DFT results

Formula; Symmetry; Method; Result
orthorhombic W₁₀S₁₉; Pmc2₁; DFT-HSE06; calculated least direct gap 0.48 eV
orthorhombic BeGaSiN₃; Pna2₁; DFT-HSE06; "calculated least direct gap 5.69 eV; calculated band gap with spin-orbit coupling 5.69 eV; density 4.47 g/cm³; energy above competing phases 34 meV/atom"
monoclinic In₄Se₅S; C2/m; r²SCAN+rVV10; calculated least direct gap 0.63 eV
orthorhombic Sr₅Zr₃F₂₂; P2₁2₁2; DFT-HSE06; calculated least direct gap 7.83 eV
orthorhombic K₂CaSnO₄; Pbcm; DFT-HSE06; calculated least direct gap 4.50 eV
RbScTe2; R-3m; DFT-HSE06; "calculated least direct gap 1.93 eV; calculated band gap with spin-orbit coupling 1.06 eV"
orthorhombic Na₄GaVN₄; P2₁2₁2; DFT-HSE06; calculated least direct gap 2.93 eV
Ge3SiO8; P3221; DFT-HSE06; calculated least direct gap 5.88 eV
monoclinic (NH₄)₃MgZn₄Ga₂F₁₅; C2; HSEsol; "calculated least direct gap 5.53 eV; calculated band gap with spin-orbit coupling 5.46 eV; density 3.82 g/cm³; energy above competing phases 71 meV/atom"
SrCdHf2O6; Pmc21; DFT-HSE06; calculated least direct gap 4.68 eV
orthorhombic LiMg₂AlO₄; Cmmm; DFT-r2SCAN; calculated least direct gap 6.42 eV
CaBe2As2; P-3m1; DFT-HSE06; "calculated least direct gap 2.10 eV; calculated band gap with spin-orbit coupling 1.14 eV"